Computed values

Formula; Space group; Method; C13 [GPa]; C33 [GPa]; C44 [GPa]; ν (Hill average); Longitudinal sound velocity v_l (polycrystalline) [km/s]; Shear sound speed (polycrystalline) [km/s]
In₂CO; P3m1; PBE; 66.51; 121.0; 37.88; 0.343; 4.743; 2.321